hydroxylated monoclinic HfO2(-111), with 2.3 terminal OH and 2.3 bridging OH per nm², Hf atom (in Br2Hf; bonded to 2 Br, and to 3 O of the surface) of the adsorbed product of the step O-H* + O-HfBr3* → (O)2HfBr2* + HBr (earlier: HfBr4 binds at O-H and loses Br as HBr), coverage 0.76 per nm²
functional: HSE06 ΔSCF on r²SCAN+rVV10 geometries
remark: its lab check passed, but had no case like this; its calibration, in a metal, may not carry over; the product may have lower forms; less sure for a transition metal in a compound
binding energy E_b of the hafnium 4f7/2 level with respect to the vacuum level of the surface without adsorbates (calibrated to one measured line): 21.23 eV